Calculated properties

## initially bare Si(100), with buckled dimers (p(2×2)), after adsorbing 3.4 HBr per nm², removal of one surface atom as SiBr(g), 1.18 nm² cell
rev-vdW-DF2//r²SCAN+rVV10 results
remark: not checked against measurements; an upper bound
energy required for removal at the least strongly held site found, any ligands being taken from the surface: 5.92 eV